| formula | theory | remark | electron barrier [eV] | hole barrier [eV] |
|---|---|---|---|---|
| RhO2 deposited on GaN(0001) | r2SCAN with HSE06 band edges | this method failed its lab check | 0.78 | 2.37 |